Simulation summary

Task: estimate the r²SCAN result for W substituting for Si at the 90° Shockley partial in Si (Fd-3m) (Burgers vector 1/6⟨112⟩, line along ⟨110⟩, glide plane (111), core structure: glide set, with the double-period reconstruction, one defect per 15.4 Å of line).
Answer: W nearest-neighbour distance at the dislocation core (q = -1) 2.33 angstrom, q_Löwdin(W) at the dislocation core, defect charge q = -1 0.27 e, Hirshfeld moment on the W atom at the dislocation core (q = -1) 0.67 Bohr magnetons, separation between the most favourable binding site and the centre of the dislocation core in charge state -1 0.3 angstrom and ΔV/V (Voronoi) of its most favorable site in the clean core (q = -1) 2.3 %

Q: What does r²SCAN give for W dopant on the Si sublattice at the C-core Lomer dislocation (pure edge) in SiC (F-43m) (Burgers vector 1/2⟨110⟩, line along ⟨110⟩, glide plane (001), core structure: 5/7 ring, one defect per 12.3 Å of line) (remark: the crystal between the cell's cores is strongly sheared)?
A: The nearest-neighbor distance of W in bulk, q = +1 is 1.99 angstrom, the q_Löwdin(W), bulk, defect charge +1 is 1.16 e and the Hirshfeld magnetic moment of W in the bulk in charge state +1 is 0.67 Bohr magnetons.